{"compound": "Ta2Nb3O11Cl2", "space_group": "Amm2, #38", "method": "r2SCAN+D4", "total magnetic moment per atom [Bohr magnetons per atom]": 0.0}
{"compound": "PtSi2", "space_group": "Cmce, #64", "method": "DFT-r2SCAN", "total magnetic moment per atom [Bohr magnetons per atom]": 0.0}
{"compound": "HgIn15O24", "space_group": "P-1", "method": "DFT-r2SCAN", "remark": "the magnetic order is undecided", "total magnetic moment per atom [Bohr magnetons per atom]": 0.0}
{"compound": "CsNa4Ca2Lu9O18", "space_group": "C2/m, #12", "method": "DFT-r2SCAN", "total magnetic moment per atom [Bohr magnetons per atom]": 0.0}
{"compound": "YHf2ZrN4", "space_group": "P21/m, #11", "method": "DFT-r2SCAN", "total magnetic moment per atom [Bohr magnetons per atom]": 0.0}
{"compound": "FePd8", "space_group": "I4/mmm, #139", "method": "DFT-r2SCAN", "total magnetic moment per atom [Bohr magnetons per atom]": 0.7}
{"compound": "ZnGa4As4Te", "space_group": "I-4, #82", "method": "DFT-r2SCAN", "total magnetic moment per atom [Bohr magnetons per atom]": 0.0}
{"compound": "chalcopyrite BeSiAs2", "space_group": "I-42d, #122", "method": "B3LYP", "total magnetic moment per atom [Bohr magnetons per atom]": 0.0}
{"compound": "Hf2Al4C5", "space_group": "R-3m, #166", "method": "DFT-r2SCAN", "total magnetic moment per atom [Bohr magnetons per atom]": 0.0}
{"compound": "LiGdHg7Zn7Se8S8", "space_group": "Cm, #8", "method": "r2SCAN+rVV10", "remark": "the magnetic order is undecided", "total magnetic moment per atom [Bohr magnetons per atom]": 0.2}
{"compound": "MgSiB3", "space_group": "P-3m1, #164", "method": "r2SCAN+rVV10", "total magnetic moment per atom [Bohr magnetons per atom]": 0.0}
{"compound": "LiSc4Fe3Ir8", "space_group": "Pm-3m", "method": "DFT-r2SCAN", "total magnetic moment per atom [Bohr magnetons per atom]": 0.8}
{"compound": "Zn", "space_group": "P63/mmc", "method": "DFT-r2SCAN", "total magnetic moment per atom [Bohr magnetons per atom]": 0.0}
{"compound": "LaAgTeS", "space_group": "R-3m, #166", "method": "r2SCAN+rVV10", "total magnetic moment per atom [Bohr magnetons per atom]": 0.0}
{"compound": "Ir3Ge7", "space_group": "Im-3m, #229", "method": "DFT-r2SCAN", "total magnetic moment per atom [Bohr magnetons per atom]": 0.0}
{"compound": "YCuAl", "space_group": "P-62m, #189", "method": "DFT-r2SCAN", "total magnetic moment per atom [Bohr magnetons per atom]": 0.0}